Computed values

formula  system  functional  result
second transition state in the aqueous cleavage of the Si-H bond of Si(OSiH3)3-H (a cluster model of silicon's native oxide) by water (helped by HF)  3 further explicit waters, etchant at 1 mol/L, associative path; at this point: Si-H breaks and 2 H transfers  ωB97M-V/SMD//B3LYP-D4  Wiberg bond order between the central Si and the leaving H 0.38; central Si atomic charge (IAO) 1.77 e; IAO charge q(H) of the leaving atom -0.27 e
second transition state in the aqueous oxidation of the Si-H bond of Si(OSiH3)(SiH3)2-H (a cluster model of silicon's native oxide) by H2O2  3 further explicit waters, etchant at 1 mol/L, multistep oxidation; at this point: H-O forms, Si-H breaks, O-O breaks and H transfer  ωB97M-V/SMD//B3LYP-D4  Wiberg bond order between the central Si and the leaving H 0.58; central Si atomic charge (IAO) 0.86 e; IAO charge q(H) of the leaving atom -0.19 e
the intermediate in the aqueous oxidation of the Si-H bond of SiF3-H by HO2⁻  3 further explicit waters, etchant at 1 mol/L, multistep oxidation; at this point: adduct  ωB97M-V/SMD//B3LYP-D4  Wiberg bond order between the central Si and the leaving H 0.80; central Si atomic charge (IAO) 1.77 e; IAO charge q(H) of the leaving atom -0.25 e; Si-O Wiberg bond order (new bond) 0.55
the first transition state in the aqueous oxidation of the Si-H bond of Si(OSiH3)2(SiH3)-H (a cluster model of silicon's native oxide) by peracetic acid  3 further explicit waters, etchant at 1 mol/L, multistep oxidation; at this point: Si-O forms and 2 H transfers  ωB97M-V/SMD//B3LYP-D4  Wiberg bond order between the central Si and the leaving H 0.85; central Si atomic charge (IAO) 1.19 e; IAO charge q(H) of the leaving atom -0.19 e; Wiberg bond order (WBO) of the forming silicon–oxygen bond 0.39
second transition state in the aqueous cleavage of the Si-H bond of Si-H on the dimer of a nine-atom cage cut from Si(100) and capped with H (a cluster model of silicon) by OH⁻  3 further explicit waters, etchant at 1 mol/L, associative path; at this point: Si-H breaks  ωB97M-V/SMD//B3LYP-D4  Wiberg bond order between the central Si and the leaving H 0.16; central Si atomic charge (IAO) 0.58 e; IAO charge q(H) of the leaving atom -0.43 e
first transition state in the aqueous cleavage of the Si-H bond of Si(GeH3)(SiH3)2-H (a cluster model of SiGe) by water  3 further explicit waters, in pure water, associative path; at this point: Si-O forms and 2 H transfers  ωB97M-V/SMD//B3LYP-D4  Wiberg bond order between the central Si and the leaving H 0.90; central Si atomic charge (IAO) 0.46 e; IAO charge q(H) of the leaving atom -0.14 e; Wiberg bond order (WBO) of the forming silicon–oxygen bond 0.44
intermediate in the aqueous oxidation of the Si-H bond of Si(SiH3)F2-H (a cluster model of silicon) by H2O2  3 further explicit waters, etchant at 1 mol/L, multistep oxidation; at this point: adduct  ωB97M-V/SMD//B3LYP-D4  Wiberg bond order between the central Si and the leaving H 0.86; central Si atomic charge (IAO) 1.32 e; IAO charge q(H) of the leaving atom -0.21 e; Si-O Wiberg bond order (new bond) 0.48
the intermediate in the aqueous oxidation of the Si-H bond of SiF3-H by H2O2  3 further explicit waters, etchant at 1 mol/L, multistep oxidation; at this point: adduct  ωB97M-V/SMD//B3LYP-D4  Wiberg bond order between the central Si and the leaving H 0.80; central Si atomic charge (IAO) 1.78 e; IAO charge q(H) of the leaving atom -0.24 e; Si-O Wiberg bond order (new bond) 0.51
the second transition state in the aqueous cleavage of the Si-H bond of SiH(SiH3)2-H (a cluster model of silicon) by HF2⁻  2 further explicit waters, etchant at 1 mol/L, associative path; at this point: Si-H breaks and H transfer  ωB97M-V/SMD//B3LYP-D4  Wiberg bond order between the central Si and the leaving H 0.33; central Si atomic charge (IAO) 0.58 e; IAO charge q(H) of the leaving atom -0.28 e